Calculated properties

Compound & Space group & System & Theory & Remark & Result \\
\hline
cubic Y2O3 & Ia-3 & F on O's site next to Ge on Y's site, charge -1, spin 1/2, on the Y site with 6 O at a mean 2.28 Å, about C1 symmetry, nucleus: Y with 1 F at 2.22 Å and 5 O at 2.23 to 2.34 Å, 3.48 Å from the atom with the most spin & hybrid DFT (HSE06) & - & net spin within the atom's Voronoi cell 0.057 electrons; s-orbital spin population in the atom's PAW sphere 0.002 electrons; p-orbital spin population in the atom's PAW sphere 0.011 electrons; atomic d spin population ρ$_{d}$ (PAW sphere) 0.027 electrons; f-projected spin magnetization within the atom's PAW sphere 0.002 electrons \\
amorphous In-Zn oxide (In:Zn = 2:1) & - & H atom (neighbours In at 1.95 Å (which has 5 O), In at 2.05 Å (5 O); nearest O at 2.38 and 2.48 Å) at an O vacancy holding one H (charge -1; as H on metal; the missing O was bonded to 4 In; nearest metals In at 2.0 Å, In at 2.2 Å, In at 2.3 Å, In at 2.6 Å and Zn at 3.5 Å) & LAK on r²SCAN geometries & such values missed their lab check, which had only other elements; a learned potential made the glass; it may ionize in a larger cell; metals trap two of the electrons, and in HSE06 such forms are almost never as stable as charge +1 & electric quadrupole coupling constant C_Q of the ²H nucleus 0.042 MHz; electric-field-gradient (EFG) asymmetry η 0.23 \\
MgZn$_{3}$Se$_{4}$ & #215 & Zr$_{\mathrm{Mg}}$, an ordered alloy & DD-RSH-CAM & - & nearest-neighbor Zr-Se distance (charge state +2) 2.52 Å; displacement of Zr from the lattice site in charge state +2 0.01 Å; nearest-neighbor Zr-Se distance (charge state 0) 2.65 Å; displacement of Zr from the lattice site in charge state 0 0.01 Å \\
4H-polytype SiC(000$\bar{1}$) otherwise covered by H & - & reaction H2O(g) → OH* + H* (dissociative adsorption) at two neighbouring top atoms (bare C and bare C), 0.98 nm² cell & r²SCAN+rVV10 & not checked against measurements & E$_{ads}$ before reaction (negative = bound) -0.32 eV; reaction energy relative to the separated reactants -2.70 eV \\
N on O's site in amorphous Ga-Zn oxide (Ga:Zn = 1:1) & - & charge -1, as a nitride ion, with N bonded to Ga at 1.85 Å, Ga at 1.85 Å, Zn at 2.01 Å, Zn at 2.04 Å & DFT (r2SCAN) & a learned potential made the glass & harmonic wavenumber of the highest localised defect vibration (host immobilised) 841 cm⁻¹; Bader charge on that N atom -1.62 e \\
non-crystalline In–Ga–Zn oxide with [In]:[Ga]:[Zn] = 4:1:1 & - & O atom (neighbours Ga at 1.92 Å (which has 4 O), In at 2.13 Å (6 O), In at 2.30 Å (6 O), In at 2.34 Å (6 O)), defect-free, quenched sample 6, 1 eV broadening, energy scale calibrated to ZnO's measured peak & r²SCAN with a full core hole & such values missed their lab check; a learned potential made the glass & rising-edge energy at 0.25 Mb in the O K-edge absorption spectrum 532.02 eV; O K-edge XAS centroid (528–548 eV) 538.35 eV; location of the 1st of 2 maxima in the O K-edge absorption cross-section 533.9 eV; E$_{peak}$ (O K-edge XAS, 2nd of 2 peaks) 537.9 eV \\
amorphous ternary oxide containing indium and gallium in a mole ratio of 1 to 2 & - & O atom (bonded to 1 In and 2 Ga; 2.81 Å from the defect) at an O vacancy holding one H (charge -1; as H on metal; the missing O was bonded to 3 Ga; nearest metals Ga at 2.0 Å, Ga at 2.0 Å, Ga at 2.6 Å, In at 3.2 Å and Ga at 3.3 Å) & HSE06 on r²SCAN geometries & such values missed their lab check; a learned potential made the glass; metals trap two of the electrons, and in HSE06 such forms are almost never as stable as charge +1 & oxygen-17 quadrupolar coupling C_Q 5.90 MHz \\
anatase titania & #141 & Fe$_{\mathrm{Ti}}$, net spin 3 μB at charge +1 and 4 μB at charge 0 & DFT (r2SCAN) & the same atoms are lower as another defect; such energies were too low in their lab check & photon energy of vertical emission on electron capture at charge +1, if radiative 0.68 eV; vertical defect-to-conduction-band transition energy, initial charge 0 2.44 eV \\
β-Si$_{3}$N$_{4}$(0001), surface coverage 6.0 NH$_{2}$ nm⁻² and 6.0 NH nm⁻² & - & reaction N-SiCl3* + NH2 → N-SiCl2(NH2)* + Cl (ligand's substitution by a radical; following N-H* + SiCl4 → N-SiCl3* + HCl; the grafted Si is bonded to one NH of the surface), 1.50 nm² cell & rev-vdW-DF2//r²SCAN+rVV10 & not checked against measurements & activation energy relative to the initial point of the path 0.33 eV; apparent activation energy (TS relative to the separated reactants) -0.02 eV; E$_{b}$,rev referenced to the adsorbed products 1.56 eV; effective energy barrier including the desorption step (largest climb from any state to any later state) 1.61 eV \\
V_As with 2 H added near the interface of Al$_{2}$O$_{3}$ on Ga-terminated GaAs(001) & - & 1.7 Å into the GaAs from interface 1, the upper cation-terminated (001) face of GaAs against Al2O3 & hybrid DFT (HSE06) & one site in one model; includes a wider rearrangement of the stack; this method missed its lab check & ε(+1/0) − E$_{VBM}$, GaAs 0.34 eV; ε(0/-1) − E$_{VBM}$, GaAs 0.42 eV \\
V_Si near the interface of SiO$_{2}$ on a strain-relaxed Si$_{0.25}$Ge$_{0.75}$(001) substrate & - & 8.0 Å into the Si0.25Ge0.75 from interface 1, at a site bonded to 3 Ge + 1 Si & HISS & one site in one model; includes a wider rearrangement of the stack; the carrier is trapped on other atoms nearby; not converged with the cell's size; the same calculation in HSE06 missed its lab check & effective U for charge state 0 0.28 eV \\
m-zirconium oxide & - & La$_{\mathrm{Zr}}$–V$_{\mathrm{O}}$ center, charge 0, spin 1/2, on the O site with 3 Zr at a mean 2.09 Å, about C1 symmetry, nucleus: Zr with 6 O at 2.03 to 2.28 Å, with the most spin & hybrid DFT (HSE06) & hardly checked against measurements for such a metal; the orbital term is left out, and may be large; the isotropic part lacks core polarization & axial hyperfine parameter b of ⁹¹Zr (defined by A∥ = a + 2b) -14.6 MHz \\
am-Ta$_{2}$O$_{5}$ with a surface OH concentration of 4.7 per nm² & - & C atom (in C3H7AlO; bonded to 3 H and C; 0.7 Å above the adsorbate-free surface's top heavy atom) of the adsorbed product of the step O-H* + O-AlMe(OiPr)* → (O)2Al(OiPr)* + CH4 (earlier: AlMe2(OiPr) monomer binds at O-H and loses Me as CH4), coverage 0.79 per nm² & r²SCAN+rVV10 & one small patch, and a learned potential made the glass; the surface is metastable, as it has a lower form; the product may have lower forms & d(C–H) 1.09 Å; d(C–C) 1.52 Å \\
(Zn, Ti) co-doped layered hexagonal Al$_{0.67}$Sc$_{0.33}$N with 8.33% Zn and 8.33% Ti on the cation sites, layers held flat & - & stress-free, one quasi-random Al24Sc16Ti4Zn4N48 cell & r²SCAN+rVV10 & - & average effective coordination number of Al 4.4; mean bond length around Al 1.971 Å; average effective coordination number of Sc 4.8; mean bond length around Sc 2.116 Å; average effective coordination number of Ti 4.7; mean bond length around Ti 1.998 Å \\
clean Mo(110) & - & Si atom (in SiH; bonded to H, and to 4 Mo of the surface) of reacted SiH3 (split into SiH (on Mo) and 2 × H (on Mo)), coverage 0.89 per nm² & PBEsol ΔSCF on r²SCAN+rVV10 geometries & not checked against measurements; other products may be lower & XPS chemical shift of Si 2p3/2 vs. Si bonded to 4 H in SiH$_{4}$(g) (adsorbate-free surface work function added) -3.58 eV \\
aq. reaction yielding CH$_{3}$OH + Si(OH)$_{3}$(OP(O)(OH)$_{2}$) from Si(OH)$_{3}$(OCH$_{3}$) + H$_{3}$PO$_{4}$ & - & undissociated molecules at 1 mol/L in pure water, no explicit solvent & LC-ωPBE-D3(BJ)/SMD//B3LYP-D4 & checked against only a few measurements & reaction free energy at 25 °C -3.7 kJ/mol \\
reaction W((CH3)3CN)2(N(CH3)2)2(g) + 2 AlH3(N(CH3)3)(g) → W(s) + 2 AlH3(g) + 6 CH3NCH2(g) + 3 C2H6(g) & - & - & r²SCAN+rVV10//rev-vdW-DF2 & this method missed its lab check, putting depositions too far uphill & reaction energy (electronic) 8.99 eV; reaction free energy at 200 °C with each gas at 1 bar 2.02 eV; reaction free energy at 300 °C with each gas at 1 bar 0.74 eV; reaction free energy at 400 °C with each gas at 1 bar -0.53 eV \\
Mg-doped wurtzite ZnS with Mg on 4.17% of cation sites & - & stress-free, one quasi-random Zn46Mg2S48 cell & DFT (PBEsol) & not checked against measurements & electromechanical coupling coefficient k_t² 0.3 % \\
the aqueous cleavage of the Si-Ge bond of Si(GeH3)3-GeH3 (a cluster model of SiGe) by water (helped by NH3) & - & 3 further explicit waters, etchant at 1 mol/L, associative path & B3LYP-D4/C-PCM & this method missed its lab check; ωB97M-V's barriers for Ge and SiGe are far above those from measured etch rates & ΔG at 25 °C from the lower to the upper of the two points defining the ωB97M-V barrier 105.2 kJ/mol \\
underdense amorphous InGaZnO$_{4}$ of density 5.24 g/cm³ & - & O atom (neighbours Ga at 1.81 Å (which has 4 O), Zn at 1.93 Å (4 O), Zn at 1.95 Å (4 O)), defect-free, quenched sample 5, 1 eV broadening, energy scale calibrated to ZnO's measured peak & r²SCAN with a full core hole & not checked against measurements; a learned potential made the glass & O K-edge XANES peak height (absolute cross section, peak 1 of 3) 0.84 Mb; oxygen K-edge photoabsorption cross section at peak 2 of 3 0.95 Mb; O K-edge XAS peak height (absolute cross section, 3rd of 3 peaks) 0.92 Mb \\
the aqueous cleavage of the Si-O bond of Si(OSiH3)F2-OSiH3 (a cluster model of SiO2) by H3PO4 & - & 1 further explicit water, etchant at 1 mol/L, associative path & LC-ωPBE-D3(BJ)/SMD//B3LYP-D4 & this method missed its lab check; the change with temperature is unreliable & log₁₀(k$_{TST}$/s⁻¹) per bond (80 °C, [etchant] = 1 M) 3.9; log₁₀(k$_{TST}$/s⁻¹) per bond (160 °C, [etchant] = 1 M) 3.7 \\
conversion of adsorbed Rh(acac)3 into adsorbed Rh(acac)2 plus adsorbed acac on Rh(111) covered beforehand with 0.6 acac per nm² & - & 1.57 nm² cell, acac: acetylacetonate & RPBE//rev-vdW-DF2 & an earlier saddle may be higher; the clean surface's value is doubtful & ΔE$_{a}$,app (covered − clean), with gas-phase reference states 1.11 eV \\
diamond cubic silicon & #227 & N$_{\mathrm{Si}}$–S$_{\mathrm{Si}}$ center, charge 0, spin 1/2, about C3v symmetry, nucleus: Si with 4 Si at 2.35 to 2.41 Å, 5.92 Å from the atom with the most spin, mean of 6 alike & DD-PBE0 on HSE06 geometries & the cell is far too small for this state; sensitive to the k-mesh & net spin within the atom's Voronoi cell 0.007 electrons \\
P-doped γ-InSe (space group R3m), 3.12% P on the Se sublattice, 5.3×10²⁰ cm⁻³ & - & bulk layered crystal, periodic array of neutral dopants, site beside 3 In (in its layer's lower half, along z), at the undoped r2SCAN+rVV10 lattice, site symmetry 3m, no spin-orbit coupling & HSE06 on r²SCAN+rVV10 geometries & this method missed its lab check; another form is close in energy, and other methods may prefer it & c-axis optical effective mass of the pure host with the Fermi level rigidly shifted to give the same hole density 0.240 m0; rigid-band basal-plane (⊥ c) hole optical mass of the dopant-free host at the same carrier concentration 1.33 m0 \\